rocksalt NbN, single bismuth impurity atom | r2SCAN meta-GGA (remark: it replaces Nb) | heat of solution ΔH_sol at the solubility limit 4.54 eV | relaxation volume ΔV_rel 16.8 Å³ per solute atom
Ag₂InGaTe₄ in I-4 | r²SCAN+rVV10 with HSE06 band edges | p-type Fermi-level pinning energy relative to the valence band maximum -0.13 eV | depth of the n-type pinning level below EC 0.38 eV